HgHfS2 (space group R-3m) by PET-OMAD-S (machine-learned potential) => Voigt–Reuss–Hill shear modulus 15.79 GPa, Young's modulus (Voigt–Reuss–Hill average) 39.05 GPa, C11 92.98 GPa, C12 16.86 GPa, C13 2.57 GPa, C33 29.93 GPa
Pd7V (space group Fm-3m) by HSE06 => formation enthalpy -0.25 eV per atom
AlMn3Te6 (space group Pm) by PBEsol (remark: doubtful) => near-E_F spin polarization 13.78 %
MoSnSe4 (space group Cm), pressurized to 2 GPa by rev-vdW-DF2 => average DOS within approximately ±0.2 eV of the Fermi level 0.416 states/eV per atom